{"formula": "AcPdAlSi₂(101) surface", "sg": "I4mm", "xc": "r2SCAN meta-GGA", "surface energy σ [J m⁻²]": 1.30}
{"formula": "LuAc₂Mg(331) surface", "sg": "Fm3̄m", "xc": "r2SCAN meta-GGA", "surface energy σ [J m⁻²]": 0.84}
{"formula": "YTeBr(010) surface", "sg": "Cmcm", "xc": "r2SCAN+D4", "surface energy σ [J m⁻²]": 0.07}
{"formula": "Ca₆InAsO₂(110) surface", "sg": "Fm3̄m", "case": "alternative termination", "xc": "r2SCAN meta-GGA", "surface energy σ [J m⁻²]": 1.22}
{"formula": "Li2HfZrSb2", "sg": "P-4m2", "case": "(001) surface", "xc": "r2SCAN+rVV10", "surface energy σ [J m⁻²]": 0.37}
{"formula": "Ba₂CaPd₂(213̄1) surface", "sg": "R3̄", "xc": "r2SCAN meta-GGA", "surface energy σ [J m⁻²]": 0.54}
{"formula": "BaAgBi(101̄2) surface", "sg": "P6₃/mmc", "xc": "r2SCAN meta-GGA", "surface energy σ [J m⁻²]": 0.56}
{"formula": "GeVSe", "sg": "P4/nmm", "case": "(001) surface", "xc": "r2SCAN meta-GGA", "surface energy σ [J m⁻²]": 0.14}
{"formula": "LaIr₂B₂C(110) surface", "sg": "I4/mmm", "xc": "r2SCAN meta-GGA", "surface energy σ [J m⁻²]": 1.72}
{"formula": "YIn₃Te₄(110) surface", "sg": "Pm3̄m", "xc": "r2SCAN+rVV10", "surface energy σ [J m⁻²]": 0.52}
{"formula": "Ti₄MoSiSb₂(100) surface", "sg": "I4/mcm", "xc": "r2SCAN meta-GGA", "surface energy σ [J m⁻²]": 1.56}
{"formula": "SrGa₄(112) surface", "sg": "I4/mmm", "xc": "r2SCAN meta-GGA", "surface energy σ [J m⁻²]": 0.68}
{"formula": "TlCl₃(112̄1) surface", "sg": "P6̄2c", "xc": "r2SCAN+rVV10", "surface energy σ [J m⁻²]": 0.25}
{"formula": "ThP₂(111) surface", "sg": "P4/nmm", "xc": "r2SCAN+rVV10", "surface energy σ [J m⁻²]": 0.79}
{"formula": "Zr₃Te(121) surface", "sg": "I4̄", "xc": "r2SCAN meta-GGA", "surface energy σ [J m⁻²]": 1.36}
{"formula": "Th₂TlC₂Te₂(100) surface", "sg": "P2₁/c", "xc": "r2SCAN+rVV10", "surface energy σ [J m⁻²]": 0.33}
{"formula": "Li₂BaO₂(410) surface", "sg": "Pnma", "xc": "r2SCAN meta-GGA", "surface energy σ [J m⁻²]": 0.59}
{"formula": "YAH (YAlO₃)", "case": "(101̄0) facet", "xc": "r2SCAN meta-GGA", "surface energy σ [J m⁻²]": 0.88}
{"formula": "half-Heusler MgPtSb(100) surface", "xc": "r2SCAN+rVV10", "surface energy σ [J m⁻²]": 1.37}
{"formula": "trigonal BaSi₂(011̄1) surface", "xc": "DFT (PBE)", "surface energy σ [J m⁻²]": 0.46}
{"formula": "LaCuZnAs₂(011̄2) surface", "sg": "P3m1", "xc": "r2SCAN meta-GGA", "surface energy σ [J m⁻²]": 0.61}
{"formula": "ZnSiAs₂(0001) surface", "sg": "R3m", "xc": "r2SCAN meta-GGA", "surface energy σ [J m⁻²]": 0.47}
{"formula": "Pb", "sg": "Fm-3m", "case": "(110) surface", "observed": "Pb (fcc, Fm-3m): mean surface energy 0.56 J/m²", "xc": "r2SCAN meta-GGA", "surface energy σ [J m⁻²]": 0.32}
{"formula": "SrPdSb(210) surface", "sg": "Pnma", "xc": "r2SCAN+rVV10", "surface energy σ [J m⁻²]": 0.87}
{"formula": "CsThRe₄P₄(001) surface", "sg": "P4/mmm", "case": "alternative termination", "xc": "DFT (PBE)", "surface energy σ [J m⁻²]": 0.49}
{"formula": "Hf3Mo", "sg": "Fm-3m", "case": "(311) surface", "xc": "r2SCAN+rVV10", "surface energy σ [J m⁻²]": 1.85}
{"formula": "CaAcTeI₃(201) surface", "sg": "P2₁/m", "xc": "r2SCAN+rVV10", "remark": "perhaps lowered by a distortion", "surface energy σ [J m⁻²]": 0.28}
{"formula": "SrPd", "sg": "Pm-3m", "case": "(110) surface", "xc": "r2SCAN+rVV10", "surface energy σ [J m⁻²]": 0.77}
{"formula": "CsCl-type IrGa(100) surface", "sg": "Pm3̄m", "xc": "r2SCAN meta-GGA", "surface energy σ [J m⁻²]": 1.42}
{"formula": "YSiCl₅(201̄) surface", "sg": "C2/m", "xc": "r2SCAN+D4", "surface energy σ [J m⁻²]": 0.15}
{"formula": "CdI(001) surface", "sg": "I4/mmm", "xc": "r2SCAN+rVV10", "surface energy σ [J m⁻²]": 0.14}
{"formula": "OsGa₂(111) surface", "sg": "Fddd", "xc": "r2SCAN+rVV10", "surface energy σ [J m⁻²]": 2.05}